DFT-r2SCAN predicts that CaMgNi4O8 in I-4 has a magnetic moment per atom of 0.3 μB/atom.

DFT-PBEsol predicts that A-type Ce2O3 has a magnetic moment per atom of 0.4 μB/atom.

DFT (LDA) gives Co3Ir in Pm-3m a magnetic moment per atom of 0.9 μB/atom.

LAK predicts that a 2D sheet of MnBi2Te4 in R-3m (2-layer) has a magnetic moment per atom of 0.7 μB/atom.

DFT-PBEsol predicts that the (110) surface of MnFe2Ni3 in Pmmm (8.1 Å thick layer) has a magnetic moment per atom of 1.8 μB/atom.

DFT (LDA) predicts that a 2D sheet of Fe2AsCl in P4mm (2-layer) has a magnetic moment per atom of 1.2 μB/atom.

DFT-r2SCAN gives Y2Mn2AlSb in Amm2 a magnetic moment per atom of 1.2 μB/atom.

DFT-PBE gives the (110) surface of Co2FeSi in Fm-3m (4.0 Å film) a magnetic moment per atom of 1.3 μB/atom.

DFT-PBE predicts that the (110) surface of VNiSi in F-43m (3.8 Å thick layer) has a magnetic moment per atom of 0.3 μB/atom.

DFT-PBEsol gives a (001) film of Cu (about 7 Å thick, with Co for the outermost Cu) a magnetic moment per atom of 0.9 μB/atom.

DFT-PBE predicts that a (10-10) film of CrSb (about 10 Å thick, with P for the outermost Sb) has a magnetic moment per atom of 1.5 μB/atom.

DFT-PBE predicts that the (110) surface of Co3NiB2 in Fmm2 (5.4 Å thick layer) has a magnetic moment per atom of 0.6 μB/atom.

DFT (LDA) predicts that a 2D sheet of GeCrTe3 in R-3 (layer number N = 1) has a magnetic moment per atom of 0.6 μB/atom.

vdW-DF2 gives a sheet of CrBr3 a magnetic moment per atom of 0.8 μB/atom.

HSE03 gives NbTiO4 in I-4m2 a magnetic moment per atom of 0.2 μB/atom.

vdW-DF-cx predicts that a sheet of rhombohedral CrCl3 in R-3 (1 layer) has a magnetic moment per atom of 0.8 μB/atom.

DFT-PBEsol predicts that the (110) surface of MnCo in Pm-3m (6.0 Å thick layer) has a magnetic moment per atom of 2.0 μB/atom.

revPBE predicts that a film with its surfaces parallel to the (100) planes of Fe3C (approximately 8 Å thick) has a magnetic moment per atom of 1.6 μB/atom.

AM05 predicts that the (110) surface of RuFe2Ni in P4/mmm (8.4 Å film) has a magnetic moment per atom of 1.6 μB/atom.

DFT-PBE gives the (010) surface of NbMnB2 in Amm2 (4.8 Å thick layer) a magnetic moment per atom of 0.6 μB/atom.

DFT-PBE predicts that the (010) surface of BiVN2F2 in Cmmm (11.3 Å thick layer) has a magnetic moment per atom of 0.1 μB/atom.

optB88-vdW gives alpha′-FeCo a magnetic moment per atom of 2.2 μB/atom. Measurements on FeCo (Pm-3m) find a saturation moment per atom of 2.35 μB (CuZn type, 0 K, ordered state).

optB88-vdW gives CaCu5-type LaNi5 in P6/mmm a magnetic moment per atom of 0.2 μB/atom.

DFT-PBE gives the (001) surface of B1 MnO (13.3 Å thick layer) (remark: not the ground state) a magnetic moment per atom of 2.4 μB/atom.

AM05 predicts that a film with its surfaces parallel to the (001) planes of NiH (t ≈ 7 Å, outermost Ni atoms replaced with Co) has a magnetic moment per atom of 0.4 μB/atom.

DFT (LDA) gives the (110) surface of CoAgCu in I4mm (7.4 Å thick layer) a magnetic moment per atom of 0.5 μB/atom.

DFT-PBE predicts that GaFe3O6 in R3 has a magnetic moment per atom of 0.7 μB/atom.

optB86b-vdW predicts that TiPS3 in R-3 (remark: doubtful) has a magnetic moment per atom of 0.1 μB/atom.

DFT (LDA) gives the (110) surface of CoAgAl2 in P4/mmm (6.0 Å film) a magnetic moment per atom of 0.0 μB/atom.

rev-vdW-DF2 gives a 2D sheet of CuCrTe2 in P-4m2 (layer number N = 1) a magnetic moment per atom of 0.8 μB/atom.

DFT-PBEsol gives the (110) surface of PdFe3 in Fm-3m (4.1 Å thick layer) a magnetic moment per atom of 2.3 μB/atom.

DFT-PBE gives MnFeS2O8 in C2/m a magnetic moment per atom of 0.8 μB/atom.